When an O atom (bonded to 2 In and 2 Ga at 1.99 to 2.48 Å) in a-In-Ga-O (cation ratio In:Ga = 2:1) (quenched structure 8, no defects) is calculated with HSE06 on r²SCAN geometries (remark: such values missed their lab check; a learned potential made the glass), the ¹⁷O C_Q is 2.41 MHz.

When an ordered monolayer of the carboxylic acid C13H23F3O2 (R-COOH → RCOO* + ½ H2, R = 12,12,12-trifluorododecyl) on clean Ir(111) (3.14 molecules/nm², 1 per cell) is calculated with rev-vdW-DF2, the number of gauche torsions along the tails, N$_{g}$ is 0 per cell, the average number of molecule–surface bonds is 2 per molecule and the mean bond length between adsorbate O and surface Ir is 2.10 angstrom.

We ran DFT (r2SCAN) on tetragonal ruthenium dioxide (RuO$_{2}$) (P4$_{2}$/mnm) (rutile-type, [001] uniaxial tension, all other stress components relaxed) (remark: past the first instability in r2SCAN) and found that its volume strain ε$_{V}$ in tension at ε = 25% is 13.8 %.

When an ordered alloy with Sb on 1 of 8 As sites in GaAs (F-43m) (neutral Ga8As7Sb cell of symmetry F-43m, in tension along [111], other stresses relaxed) is calculated with DFT (r2SCAN), the separation of the gallium–arsenic neighbours most extended by the load at 0% applied tensile strain is 2.484 angstrom, the separation of the gallium–arsenic neighbours most extended by the load at 1% applied tensile strain is 2.501 angstrom, the separation of the gallium–arsenic neighbours most extended by the load at 2.5% applied tensile strain is 2.528 angstrom, the separation of the gallium–arsenic neighbours most extended by the load at 5% applied tensile strain is 2.579 angstrom, the separation of the gallium–arsenic neighbours most extended by the load at 7.5% applied tensile strain is 2.637 angstrom and the separation of the gallium–arsenic neighbours most extended by the load at 10% applied tensile strain is 2.710 angstrom.

We ran rev-vdW-DF2 on r²SCAN+rVV10 geometries on the reaction Si-CH3 + CH3OH → Si-OCH3 + CH4 of one molecule with one Si-CH3 bond in OSG network (SiCOH) of composition Si$_{22}$C$_{22}$O$_{33}$H$_{66}$ with as many CH3 groups as silicon atoms (scission of one 1.85 Å bond chosen for its low-energy product, with 3 O and 1 C around the attacked silicon and 3 H and 1 Si around the leaving carbon, whose other bonds lie 111°, 111° and 112° from it) (remark: barely checked against measurements; the glass is a bond-switching model; probably about 0.2 eV too low, to judge by coupled cluster on molecules) and found that its TS energy (relative to the isolated molecule and bare glass) is 1.66 eV and its activation barrier ΔE‡ referenced to the molecule's most stable precursor state at the bond is 1.60 eV.

We ran r²SCAN molecular dynamics on the N primary knock-on atom (PKA) in hexagonal gallium nitride (GaN) (P6$_{3}$mc) (wurtzite-type, 192-atom supercell at 0 K, one trajectory, recoil atom 4-fold coordinated by Ga, launched with 20.6 eV along [0.19 0.81 -1 0.17], 14° from head-on with a bonding partner, Ga atom 1.9 Å along the launch line and 0.5 Å off it) and found that its total number of atoms left in interstitial, off-lattice or antisite positions is 2, its number of atoms that replaced another atom of the same element is 0.00 and its final PKA displacement is 1.7 angstrom.

We ran r²SCAN-D4/SMD//B3LYP-D4 on HF$_{2}$⁻-mediated In–O bond scission in the In$_{2}$O$_{3}$ model cluster In(OH)F(H$_{2}$O)-OIn(OH)$_{2}$(H$_{2}$O) in water (3 additional explicit waters, etchant concentration 1 mol L⁻¹, via initial coordination of the entering ligand to the metal, not the lowest route located) (remark: this method missed its lab check; the metal has fewer neighbors than in many solids, so may react far more easily than its film; the metal may hold too few waters; ωB97M-V's barriers on metals are below measured ones; forms with a further bridge, which can be much lower, were left out) and found that its ΔG‡ at 25 °C (maximum rise in G from the reactants or any prior minimum) is 44.6 kJ/mol.

We ran RPBE + harmonic transition-state theory on rescaled r²SCAN geometries and vibrations on migration of the bromine interstitial in cubic rhodium aluminide (RhAl) (Pm-3m) (p(HBr) = p(H$_{2}$) = 1 bar, assuming a dilute solution and no compound formation) (remark: not checked against measurements; the small cell strains the interstitial, raising its energy; the small cell strains the saddle, raising its energy) and found that its log10 permeability in atoms/(m·s) at 100 °C is -117.5, its log10 permeability in atoms/(m·s) at 400 °C is -57.6 and its log10 permeability in atoms/(m·s) at 800 °C is -29.7.